First-principles data

Calculations on Na$_{3}$UGe$_{2}$Te$_{6}$ in No. 12 with r2SCAN+rVV10 yield a closest U–Te contact distance of 2.99 Å, a closest Ge–Te contact distance of 3.00 Å and a closest Na–Te contact distance of 3.21 Å.

Calculations on Y$_{2}$O$_{2}$(SeO$_{4}$) in No. 142 with DFT (r2SCAN) yield a m$_{h}$ (∥ ab) of 1.5 m_e and an effective hole mass along the crystallographic c axis of 13 m_e.